compound; system; theory; remark; surface ionization energy at the positive end of the polarization [eV]; ionization potential (IP) of the negative polar face [eV]; EA (positive polar face) [eV]; electron affinity E_vac − EC on the side with negative bound polarization charge [eV]; calculated band gap Eg (counting any surface states) [eV]
a free-standing (101) film of 8 cation layers cut from polar orthorhombic (Pca21) HfO2; polar axis c, at +1.5% biaxial strain, with 1 × (OH⁻ added on the positive face and H⁺ added on the negative face) per 37 Å² cell; HSE06 on r2SCAN+rVV10 geometries; "not checked against measurements; sensitive to the arrangement of H; the k-mesh can miss a band edge"; 7.70; 5.86; 3.30; 1.46; 4.40